Task: estimate the r2SCAN, against HSE06's band edges result for Na on Zn's site in ZnBe2Se3 [Cc].
Answer: acceptor charge transition level referenced to the VBM 0.33 eV and depth of the defect's deepest level from the nearer band edge 0.33 eV

Q: What does r2SCAN give for the ZrO2 (111) surface [Pbcn] (on: cation) (remark: with the H2O split)?
A: The H2O adsorption energy at a metal or metalloid cation site is -1.88 eV and the ΔΔE_ads(H2O − NH3) at a metal/metalloid ion site is -0.29 eV.